HSE06 hybrid DFT run on O vacancy with 2 La substituting for 2 neighboring Hf near the a-HfO₂/a-In₃GaZn₂O₈ interface, z = 0.1 Å into amorphous HfO₂, with z = 0 at interface 1 (remark: one site in one model; this method missed its lab check) finished: 17O isotropic hyperfine interaction at the main spin-bearing atom, charge state +1 = -72.5 MHz
HSE06 hybrid DFT run on oxygen vacancy with 2 incorporated fluorine atoms near the interface of amorphous Al₂O₃ on amorphous InGaZnO₄, z = 0.7 Å into amorphous InGaZnO₄, with z = 0 at interface 2 (remark: one site in one model; this method missed its lab check) finished: 17O isotropic hyperfine interaction at the main spin-bearing atom, charge state +1 = -60.7 MHz
HSE06 hybrid DFT run on interstitial O near the interface of amorphous Al2O3 on amorphous InGa3Zn2O8, 1.6 Å into the amorphous InGa3Zn2O8 from interface 2, bonded to 1 O at charge +2, bonded to 2 Ga + 1 Zn at charge -2 (remark: one site in one model; this method missed its lab check) finished: 17O isotropic hyperfine interaction at the main spin-bearing atom, charge state +1 = -46.1 MHz
HSE06 hybrid DFT run on oxygen interstitial close to the amorphous SiO₂/amorphous InGaZnO₄ interface, d = 1.6 Å from interface 2 into a-SiO₂, bonding: 2 O (q = +2), 2 Si (q = -2) (remark: one site in one model; the defect moves or rebonds away from this site; this method missed its lab check) finished: 17O isotropic hyperfine interaction at the main spin-bearing atom, charge state -1 = -22.0 MHz